Compound	Symmetry	Case	Functional	Result
3R-MoTe2	R3m	niobium substituting for molybdenum, Δμ at the growth limit of lowest defect ΔH_f	r2SCAN+rVV10 with HSE06 band edges	defect formation energy ΔH_D,q (q = 0, E_F = E_V) 0.33 eV; defect formation energy ΔH_D,q (q = -1, E_F = E_V) 0.41 eV
NbCu3Se2S2	Cmm2	fluorine substituting for selenium	r2SCAN with HSE06 band edges	unpaired electron number in the q = +1 state 0.00; unpaired electron number in the q = 0 state 1; unpaired electron number in the q = -1 state 0.00
Ca3SrGe2	Pmc2_1	lithium substituting for strontium, Δμ at the growth limit of lowest defect ΔH_f	r2SCAN with HSE06 band edges	formation energy with the Fermi level at midgap 0.55 eV
Y0.125Sb1.875S3	Pnma	substitutionally disordered alloy	r2SCAN+rVV10	mixing energy 6.9 meV/atom; Ω (regular solution model) 0.293 eV per shared site; volumetric mass density 4.56 g cm⁻³; deviation from Vegard's law, (V − V_Vegard)/V_Vegard -0.2 %